{"compound": "ordered Cd₀.₆Mg₀.₄Se", "space_group": "Imm2, orthorhombic", "method": "HSE06 hybrid DFT", "energy of formation [eV/atom]": -1.0}
{"compound": "Bi₂Ba₂O₇", "space_group": "C2/m, monoclinic", "system": "-2.4% isotropic strain within the (010) plane", "method": "HSE06 hybrid DFT", "calculated smallest direct gap [eV]": 2.854}